Simulation summary

Crystal, Space group, Case, Functional, Result
C, Fd-3m, "Fe on C's site, charge -1, spin 1/2, about C3v symmetry, nucleus: C with 3 C at 1.49 Å and 1 Fe at 1.75 Å, 1.75 Å from the atom with the most spin", PBEsol on HSE06 geometries, isotropic ¹³C hyperfine coupling constant 0.45 MHz; ¹³C anisotropic hyperfine parameter b (A∥ = a + 2b) 19.5 MHz; Voronoi spin population of the atom 0.150 electrons
3C-silicon carbide, -, "Mn_Si center, 3C polytype, charge -2, spin 5/2, about Td symmetry, nucleus: C with 4 Si at 1.88 to 1.90 Å, 3.61 Å from the atom with the most spin, mean of 12 alike", HSE06, isotropic ¹³C hyperfine coupling constant 0.10 MHz; ¹³C anisotropic hyperfine parameter b (A∥ = a + 2b) 0.38 MHz; Voronoi spin population of the atom 0.004 electrons; l = 1 component of the spin population in the atom's PAW sphere 0.001 electrons